CuAlSe0.75S1.25 (space group I-42d, no. 122), configurationally random alloy | HSE06 hybrid DFT | bandgap calculated with spin–orbit coupling (SOC): 2.78 eV | calculated bowing constant of the band gap: 0.20 eV
YV0.75P0.25O4 (space group I41/amd), random alloy | HSE06 hybrid DFT | bandgap calculated with spin–orbit coupling (SOC): 4.60 eV | calculated bowing constant of the band gap: 4.13 eV
AgIn0.367Ga0.633O2 (space group R-3m, no. 166), configurationally random alloy | HSE06 hybrid DFT | bandgap calculated with spin–orbit coupling (SOC): 1.81 eV | lowest direct bandgap E_g^dir at the computed k-points: 2.99 eV | calculated bowing constant of the band gap: 0.26 eV
In0.756Al0.244As (space group F-43m), random alloy | HSE06 hybrid DFT | bandgap calculated with spin–orbit coupling (SOC): 0.87 eV | calculated bowing constant of the band gap: 0.37 eV
Sb2S1.875Se1.125 (space group Pnma, no. 62), configurationally random alloy | HSE06 hybrid DFT | bandgap calculated with spin–orbit coupling (SOC): 1.62 eV | calculated lowest direct bandgap: 1.83 eV | calculated bowing constant of the band gap: 0.14 eV
GaP0.033N0.967 (space group P6_3mc, no. 186), configurationally random alloy | HSE06 hybrid DFT | bandgap calculated with spin–orbit coupling (SOC): 2.92 eV | calculated bowing constant of the band gap: 7.75 eV